- Ag2CdVTe4 (No. 121), -1.5% uniaxial deformation along [001], cell otherwise fixed: DFT-r2SCAN mean distance to the nearest neighbour 2.657 Å, shortest distance from V to its first shell of neighbours 2.578 Å, longest distance from V to its first shell of neighbours 2.578 Å
- strontium metaborate (SrB2O4) (No. 66), using the CaB2O4 cell parameters: DFT-r2SCAN mean distance to the nearest neighbour 1.600 Å, mean distance from the Sr site to its 8 nearest neighbours 2.470 Å
- Pb2Zn2Se3Te (No. 160), using the Cd2Zn2Se3Te cell parameters: DFT-r2SCAN mean distance to the nearest neighbour 2.560 Å, mean distance from the Pb site to its 4 nearest neighbours 2.786 Å
- LaSnN (No. 129), using the LaSnO cell parameters: DFT-r2SCAN mean distance to the nearest neighbour 2.602 Å, mean distance from the N site to its 4 nearest neighbours 2.345 Å
- TaSi (No. 141), using the TaAl cell parameters: DFT-r2SCAN mean distance to the nearest neighbour 2.779 Å, mean distance from the Si site to its 12 nearest neighbours 2.871 Å
- PtNiB2 (No. 31), using the CoNiB2 cell parameters: DFT-r2SCAN mean distance to the nearest neighbour 1.888 Å, mean distance from the Pt site to its 7 nearest neighbours 2.224 Å
- CaAgIn (I4/mmm), on the lattice of CaMgIn: DFT-r2SCAN mean distance to the nearest neighbour 3.036 Å, mean distance from the Ag site to its 8 nearest neighbours 3.054 Å
- CuGeAsS (No. 160), using the CuGeAsSe cell parameters: DFT-r2SCAN mean distance to the nearest neighbour 2.338 Å, mean distance from the S site to its 4 nearest neighbours 2.337 Å
- Cd2Zn3Se5 (No. 160), using the Mg2Zn3Se5 cell parameters: DFT-r2SCAN mean distance to the nearest neighbour 2.472 Å, mean distance from the Cd site to its 4 nearest neighbours 2.582 Å
- SrSnF6 (R-3), on the lattice of BaSnF6: DFT-r2SCAN mean distance to the nearest neighbour 2.075 Å, mean distance from the Sr site to its 12 nearest neighbours 2.823 Å
- Mg2CaBN3 (P63/mmc), -1.5% biaxial strain in the (0001) plane, other dimensions held: DFT-r2SCAN mean distance to the nearest neighbour 1.754 Å, shortest distance from Mg to its first shell of neighbours 2.023 Å, longest distance from Mg to its first shell of neighbours 2.255 Å
- Bi3AsSe3Te3 (No. 160), using the Bi3SbSe3Te3 cell parameters: r2SCAN+D3(BJ) mean distance to the nearest neighbour 2.946 Å, mean distance from the As site to its 6 nearest neighbours 2.959 Å
- AgInGa4S4Se4 (No. 111), +0.75% [110]/[001] shear strain: DFT-HSE06 mean distance to the nearest neighbour 2.400 Å, shortest distance from In to its first shell of neighbours 2.475 Å, longest distance from In to its first shell of neighbours 2.478 Å
- PtPdGe4 (No. 123), using the PtPdSn4 cell parameters: DFT-PBEsol mean distance to the nearest neighbour 2.776 Å, mean distance from the Ge site to its 4 nearest neighbours 2.795 Å
- SrAl2 (No. 141), using the SrZn2 cell parameters: DFT-r2SCAN mean distance to the nearest neighbour 2.816 Å, mean distance from the Al site to its 3 nearest neighbours 2.552 Å
- Ti5Ni3 (No. 123), using the Ti5Ir3 cell parameters: DFT-r2SCAN mean distance to the nearest neighbour 2.649 Å, mean distance from the Ni site to its 8 nearest neighbours 2.657 Å